DFT results

According to hybrid DFT (HSE06), Hf(Al)–O(N) in w-AlN (charge -1, spin 1/2, about Cs symmetry, nucleus: N with 4 Al at 1.88 to 1.92 Å, 3.53 Å from the atom with the most spin, mean of 2 alike) has a ¹⁴N principal hyperfine coupling constant (smallest in magnitude) of 13.2 MHz, a principal component of A(¹⁴N) with the second-largest magnitude of 13.3 MHz, a largest-magnitude principal component of the nitrogen-14 hyperfine interaction of 16.4 MHz and a core-polarization correction to the ¹⁴N Fermi-contact hyperfine coupling of -0.71 MHz.

At the hybrid DFT (HSE06) level, Pb on Si's site in β-Si3N4 (P63/m) (charge -1, spin 1/2, about Cs symmetry, nucleus: N with 2 Si at 1.66 Å and 1 Pb at 2.12 Å, 2.12 Å from the atom with the most spin) (remark: this charge is never the stable one) shows a ¹⁴N principal hyperfine coupling constant (smallest in magnitude) of 48.5 MHz, a principal component of A(¹⁴N) with the second-largest magnitude of 48.5 MHz, a largest-magnitude principal component of the nitrogen-14 hyperfine interaction of 65.3 MHz and a core-polarization correction to the ¹⁴N Fermi-contact hyperfine coupling of -4.67 MHz.

At the hybrid DFT (HSE06) level, S(N)–Va(Ga) in wurtzite GaN (P63mc, no. 186) (charge -1, spin 1/2, about C1 symmetry, nucleus: N with 4 Ga at 1.95 to 1.96 Å, 2.97 Å from the atom with the most spin) shows a ¹⁴N principal hyperfine coupling constant (smallest in magnitude) of 3.41 MHz, a principal component of A(¹⁴N) with the second-largest magnitude of 3.42 MHz, a largest-magnitude principal component of the nitrogen-14 hyperfine interaction of 9.64 MHz and a core-polarization correction to the ¹⁴N Fermi-contact hyperfine coupling of -1.94 MHz.

At the hybrid DFT (HSE06) level, Mg(B)–Mg(B) in c-BN (charge -1, spin 1/2, about C2v symmetry, nucleus: N with 2 B at 1.46 Å and 2 Mg at 1.86 Å, with the most spin) shows a ¹⁴N principal hyperfine coupling constant (smallest in magnitude) of -11.1 MHz, a principal component of A(¹⁴N) with the second-largest magnitude of -11.5 MHz, a largest-magnitude principal component of the nitrogen-14 hyperfine interaction of 80.4 MHz and a core-polarization correction to the ¹⁴N Fermi-contact hyperfine coupling of -30.2 MHz.